Calculations on V2Co3Pt in Cmmm with DFT (r2SCAN) yield an average Bader volume per V atom of 9.7 Å^3, an average Bader volume per Co atom of 12.0 Å^3 and an average Bader volume per Pt atom of 17.8 Å^3.
Calculations on C12H16FNO4 in P-1 with r²SCAN+rVV10 yield an electron effective mass for density of states calculations of 8.9 m₀, a CB effective density of states at 300 K of 6.7e+20 cm^-3, an energy separation to the next conduction band of 0.15 eV, a hole effective mass mh* of 8.1 m₀, an effective hole mass for density of states calculations of 7.5 m₀ and an effective density of states for holes at T = 300 K of 5.2e+20 cm^-3.
Calculations on PbMn2OsO8 in Cmmm with r²SCAN+U yield a size of the spin moment per manganese atom with spin-orbit interaction included of 3.23 μ_B and a size of the spin moment per osmium atom with spin-orbit interaction included of 0.30 μ_B.
Calculations on FeCo6Al5 in Cmmm with DFT (r2SCAN) yield a single-crystal elastic constant C44 of 152 GPa, a single-crystal elastic constant C55 of 153 GPa and a single-crystal elastic constant C66 of 68.2 GPa.
With DFT (r2SCAN), we obtain for Cu2AsO5 in Cmcm a maximum spin moment within an atomic sphere of 0.77 μ_B and a stabilization energy of the best altermagnetic state over the best competing magnetic state of -41 meV per magnetic atom.
With DFT (r2SCAN), we obtain for CdIr2Se4 in Fd-3m a distance to the convex hull of 11 meV atom⁻¹, a cohesive energy of the solid of 4.11 eV per atom, a ρ of 8.75 g/cm^3 and a heat of formation with spin-orbit effects included of -0.474 eV per atom.
With DFT (r2SCAN), we obtain for ZrAu2Zn3 in P6/mmm a reflectance trough wavelength of 450 nm and a R at the reflectance dip of 42 %.
With DFT (r2SCAN), we obtain for Zr2Rh in Cmcm an unscreened free-carrier plasma energy ħω_p of 4.12 eV, a lowest bare plasma energy over all polarisations of 2.64 eV, a first (lowest) plasmon energy of 12.15 eV, a Q_LSP (−ε′/ε″) at 633 nm of 0.31, a solar-weighted absorptance of an optically thick sample of 37 % and a visible light transmittance of a 10 nm film of 21 %.